Simulation summary

We ran SevenNet-l3i5 (machine-learned potential) on the Pd-Pt-Ag-Ga compound PdPtAgGa in I4/mmm, tetragonal and found that its volume is 15.9 Å3/atom.
When the Ag-Cu compound Ag₃Cu in I4/mmm, tetragonal is calculated with PET-OMat-S (machine-learned potential) (remark: without LO-TO splitting), the maximum zone-center phonon frequency (no LO-TO splitting) is 172 cm^-1.